Simulation summary

DFT (r2SCAN) run on cubic perovskite potassium trifluoronickelate finished: coupling between nearest neighbours by the try's own method (positive if antiferromagnetic) = 18.9 meV
DFT (r2SCAN) run on wurtzite ZnS (space group P63mc) finished: energy of the magnesium compound's zinc blende above its rock salt in r2SCAN = 63 meV per formula unit, energy of the host's rock salt above its zinc blende in r2SCAN = 622 meV per formula unit
DFT (r2SCAN) run on KMoO3 (space group Pm-3m) (remark: the magnetic order is undecided) finished: total magnetic moment per atom = 0.0 μ_B/atom
py-sc-fermi run on GaAlN₂ (space group P3m1), density: 18, kelvin: 300, masses: electron 0.25 hole 2.75 finished: log10 of the electron carrier density n (cm⁻³) at 300 K = 17.1
r²SCAN, against HSE06's band edges run on cubic zinc monoselenide, N atom occupying a Se lattice site (N(Se)) finished: position of the defect's donor level below E_CBM = 2.41 eV, acceptor transition level relative to the valence band maximum = 0.10 eV, trap depth of the deepest defect level, relative to the nearest band edge = 0.10 eV